First-principles data

Crystal & Theory & Remark & per-path rate constant for hopping in the lowest-barrier direction at 25 °C [s⁻¹] & per-path rate constant for hopping in the lowest-barrier direction at 100 °C [s⁻¹] & per-path rate constant for hopping in the lowest-barrier direction at 250 °C [s⁻¹] & per-path rate constant for hopping in the lowest-barrier direction at 400 °C [s⁻¹] \\
\hline
lone Rh ad-atom directly on TaC(100), with no layer in between & transition-state theory on RPBE with r2SCAN+rVV10's prefactor & the same calculation in r2SCAN+rVV10 missed its lab check on barriers & 60000 & 1.4e+06 & 5.3e+07 & 3.9e+08 \\
a single Ru adatom on Ru(0001) with Pd in a quarter of its top layer & transition-state theory on PBEsol with r2SCAN+rVV10's prefactor & not checked against measurements; the added element's arrangement is assumed & 2.1e-13 & 2.7e-08 & 0.018 & 31 \\